Computed values

formula  space group  system  functional  remark  result
an antiparallel bilayer of GaSe-type GaTe in AbbA AccA stacking  -  sites lettered from the bottom, anions in capitals  HSE06-D3(BJ) on r2SCAN+rVV10 geometries  not checked against measurements; sensitive to the layer spacing, which this method didn't relax  energy relative to AbbA BaaB stacking 143.36 meV per unit cell
amorphous In-Zn mixed oxide with a molar In-to-Zn ratio of 2:1  -  O atom (bonded to 3 In and 1 Zn at 1.97 to 2.35 Å), defect-free, quenched sample 6  LAK on r2SCAN geometries  such values missed their lab check; a learned potential made the glass  quadrupole coupling C_Q of ¹⁷O 5.15 MHz
amorphous 2:3:1 indium-gallium-zinc oxide  -  O atom (bonded to 2 In and 1 Ga; 2.97 Å from the defect) at an O vacancy holding one H (charge -1; as H on metal; the missing O was bonded to 2 In and 2 Ga; nearest metals Ga at 1.8 Å, In at 2.4 Å, Ga at 2.5 Å, In at 3.1 Å and In at 3.3 Å)  HSE06 on r2SCAN geometries  such values missed their lab check; a learned potential made the glass; it may ionize in a larger cell; metals trap two of the electrons, and in HSE06 such forms are almost never as stable as charge +1  quadrupole coupling C_Q of ¹⁷O 4.24 MHz
hydroxylated hexagonal La2O3(0001), with 10.0 OH per nm²  -  C atom (bonded to H and 2 O, and to O of the surface) of intact adsorbed HCOOH, coverage 0.83 per nm²  HSE06 ΔSCF on r2SCAN+rVV10 geometries  its lab check passed, but had no case like this; one of several forms of this termination; the surface is metastable, as it has a lower form; at best metastable, as a reacted form is lower; a bond of the surface opens; a little less sure, as it converged slowly  core-level C 1s binding energy (from the vacuum level of the adsorbate-free surface, calibrated to one measured line) 292.89 eV
otherwise uncovered (110) surface of InAs  -  reaction Cl* → Cl(g) (desorption of a radical) at a surface In atom, a neighbouring As bears nothing, 1.57 nm² cell  HSE06-D3(BJ)//r2SCAN+rVV10  not checked against measurements; its electronic state is in doubt  desorption energy 2.29 eV
hydroxylated rutile SnO2(110), with 4.7 terminal OH and 4.7 bridging OH per nm²  -  O atom (in HOZn; bonded to H and Zn; accepting an H bond from O) of the adsorbed product of the step O-ZnEt* + H2O → O-Zn(OH)* + C2H6 (earlier: ZnEt2 binds at O-H and loses Et as C2H6), coverage 0.78 per nm²  PBEsol ΔSCF on r2SCAN+rVV10 geometries  its lab check passed, but had no case like this; the product may have lower forms  core-level O 1s binding energy (from the vacuum level of the adsorbate-free surface, calibrated to one measured line) 536.34 eV; core-level O 1s binding-energy shift (relative to the substrate's own line) 0.39 eV
Dy2O3  Ia-3  K on Dy's site, on the 8a site with 6 O neighbours at a mean 2.28 Å  r2SCAN with HSE06 band edges + a polaron self-interaction correction  the host's gap may be too narrow; 4f levels left out  transition level above valence band (-1/-2) 1.47 eV; transition level below conduction band (-1/-2) 3.99 eV
the gas-phase silylation YCl3 + Si2Cl6 → Y(SiCl3)Cl2 + SiCl4  -  -  r2SCAN-D4//ωB97X-D3(BJ)  not checked against measurements; a species has a lower isomer; an atom bridges the metal and another atom in the product  reaction enthalpy at 298 K 62.2 kJ/mol
Si(111) whose top-layer Si atoms each carry one H  -  etch step (*Si)GeBr3 + H(g) → *Si• + GeHBr3(g) (H• breaking the last Ge-Si back bond, from the Ge side), 1.15 nm² cell  HSE06-D3(BJ)//r2SCAN+rVV10 with a ωB97M-V cluster correction  r2SCAN+rVV10 missed its lab check on barriers; semilocal DFT tends to lower or remove radicals' barriers  activation barrier (from the adsorbed state) 0.41 eV; transition-state energy (relative to the separated reactants) 0.45 eV
Zn2SnO4 (P4122):Ta_Sn 25%, 3.1×10²¹ cm⁻³  -  periodic array of neutral dopants, at the undoped r2SCAN lattice, no spin-orbit coupling  HSE06 on r2SCAN geometries  not checked against measurements  calculated band gap of the undoped host 3.228 eV
wurtzite GaN  P63mc  Fe on Ga's site next to Li on Ga's site, charge -2, spin 5/2, about Cs symmetry, nucleus: Ga with 4 N at 1.93 to 1.96 Å, 3.18 Å from the atom with the most spin, mean of 2 alike  PBEsol on HSE06 geometries  -  quadrupole coupling eQVzz/h of ⁶⁹Ga -6.09 MHz; net spin on the atom (in its Voronoi cell) 0.013 electrons
amorphous In-Zn oxide (In:Zn = 5:1)  -  H atom (neighbours In at 1.80 Å (which has 5 O), In at 2.00 Å (5 O); nearest O at 2.44 and 2.53 Å) at an O vacancy holding two H (charge 0; as two H on metals; the missing O was bonded to 3 In; nearest metals In at 2.0 Å, In at 2.3 Å, In at 2.5 Å, Zn at 2.9 Å and In at 3.4 Å)  LAK on r2SCAN geometries  such values missed their lab check, which had only other elements; a learned potential made the glass  quadrupole coupling C_Q of ²H 0.074 MHz; field-gradient asymmetry η 0.09
4H-SiC  -  Si vacancy, 4H polytype, hexagonal (h) Si site, charge +2  HSE06 (partly with r2SCAN force constants) + T-matrix  not checked against measurements; the defect's scattering is probably a little low; a charged defect's resonance can depend on the cell's size; the change in the bonds probably reaches beyond the atoms calculated; from a small supercell, whose images affect the defect strongly; a lower structure may have been missed; this charge state may not be the stable one  lowest resonant phonon-scattering frequency (sharp or broad, from the scattering phase shifts) 7.6 THz
MoP  #187  (10-10) facet, WC-type structure, 16.8 Å slab, cut between atomic planes 1.87 Å apart, with P outermost on one side and Mo on the other, reconstructed in a cell of 6.36 × 6.47 Å  r²SCAN  r2SCAN probably overstates the clean faces' magnetism  work function (on the side cut with P outermost) 5.39 eV; work function (on the side cut with Mo outermost) 4.94 eV
an extra Rh atom in organosilicate glass (SiCOH) with one methyl group to three Si  -  mean over cells' lowest sites  PBEsol on r2SCAN geometries  not checked against measurements; the glass is a bond-switching model  transition level above valence band (+2/+1) 0.78 eV; transition level above valence band (+1/0) 1.69 eV; transition level above valence band (0/-1) 3.90 eV
α-cristobalite SiO2(101) with 4.9 single silanols per nm²  -  band of the O-H stretch of hydrogen-bonded OH bonded to Si (the lower in wavenumber of 2 such; one mode per cell) at the reacting site after the step O-HfCl3* + glycol → O-HfCl2(OCH2CH2OH)* + HCl (earlier: HfCl4 binds at O-H and loses Cl as HCl), 1.6 nm² cell  r2SCAN+rVV10  the product may have lower forms  mean length of the stretching bonds 0.988 Å; Cartesian force constant between the bond's two atoms (along the bond) 37.0 eV/Å²; hydrogen-bond length from H to O 1.66 Å